Calculated properties

At the r2SCAN+rVV10 level, Cs3SbO3 (space group P213) shows a cesium 5p occupation number per atom of 5.9, a DOS-weighted average of E − E_VBM over occupied Cs 5p states of -7.80 eV, an antimony 5s occupation number per atom of 1.2, a DOS-weighted average of E − E_VBM over occupied Sb 5s states of -6.13 eV, an antimony 5p occupation number per atom of 1.8 and a DOS-weighted average of E − E_VBM over occupied Sb 5p states of -2.62 eV.